B2GP-PLYP-D3(BJ)//ωB97X-D3(BJ) gives the gas-phase dissociative ionization e⁻ + Ga(NEt2)3 → Ga(NEt2)2 + NEt2⁺ (rearranged) + 2 e⁻ (remark: not checked against measurements) a reaction threshold energy from thermochemistry at 0 K of 8.30 eV.
optB88-vdW//rev-vdW-DF2 gives AlH(N(CH3)2) adsorbed on Al-terminated RuAl(100) (remark: the same calculation in rev-vdW-DF2 missed its lab check) an energy of formation from Al(s), CH₄(g), NH₃(g) and H₂(g) of 0.17 eV.
DD-PBE0 on r²SCAN geometries gives Ag_i in amorphous As₂Se₃ (averaged over the lowest-energy site in each cell) (remark: not checked against measurements; a learned potential made the glass; the guest binds to a flaw of the glass in some cells) a (+1/-1) transition level above the valence band of 0.97 eV.
r²SCAN+rVV10//rev-vdW-DF2 predicts that the reaction SiCl3I* → SiCl3* + I* on Si-terminated Mo3Si(110) (remark: the same calculation in rev-vdW-DF2 missed its lab check; an adsorbed state has a lower form, perhaps behind a barrier; DFT didn't follow the whole path) has an E_a from the adsorbed reactant of 0.19 eV.
r²SCAN+rVV10 gives a C atom (bonded to H and 2 C, and to Cu of the surface; one of 2 alike) of intact adsorbed MgCp2 on bare Cu(111) (coverage 1.14 per nm²) (remark: partly dissociated, with a bond stretched by over 18%; at best metastable, as a reacted form is lower) a carbon–hydrogen bond length of 1.09 Å, a length of the C–C bond of 1.42 Å, a d(C–Cu_surf) of 2.28 Å and a height above the topmost non-hydrogen atom of the adsorbate-free surface of 2.4 Å.
r²SCAN+rVV10//rev-vdW-DF2 predicts that the reaction CoCp2(g) + AlH(CH3)2(g) → CoAl(s) + 4 CH3CCH(g) + 1/2 H2(g) (remark: this method missed its lab check, putting depositions too far uphill) has a reaction energy without zero-point or thermal corrections of 4.39 eV, a thermodynamic driving force as ΔG of reaction at 200 °C, each gas at 1 bar of 2.38 eV, a thermodynamic driving force as ΔG of reaction at 300 °C, each gas at 1 bar of 1.99 eV and a thermodynamic driving force as ΔG of reaction at 400 °C, each gas at 1 bar of 1.60 eV.
a mean-field microkinetic model on RPBE//rev-vdW-DF2 (worse than guessing on published processes) predicts that molybdenum thermal ALD on the Mo(110) surface by alternating MoOCl₃ and (CH₃)₃CNH₂ pulses (doses: 10 Pa for 2 s then 100 Pa for 10 s, with 5 s purges) (remark: this model missed its lab check; saturation is unsure, as dense layers rebuild the surface; no growth of Mo; that may be false, as this functional puts deposition too far uphill; not yet steady) has a net number of Mo atoms deposited per unit area per cycle at 200 °C of 0.00 atoms/nm².
G0W0@r²SCAN + r²SCAN relaxation energies predicts that a chlorine interstitial (Clᵢ) in ceria (cerium(IV) oxide) (remark: a lower state may be missing; r2SCAN misplaces the host's 4f levels; the host's gap may be too narrow; a doubtful quasiparticle; not converged with the cell's size; not checked against measurements) has a (+3/+1) transition level above the valence band of 0.93 eV.